DFT results

DD-RSH-CAM gives a Li substitutional on Zn in Ba2ZnN2 (I4/mmm, #139) a (0/1-) thermodynamic transition level above the valence band edge of 0.81 eV and a (0/1-) thermodynamic transition level below the conduction band edge of 0.85 eV. PBE0 gives a pair made of the O vacancy and an As substitutional on Si in alpha-quartz SiO2 (P3221, #154) (remark: the host may rearrange around As_Si–v_O(+1)) a (1+/0) thermodynamic transition level above the valence band edge of 5.36 eV.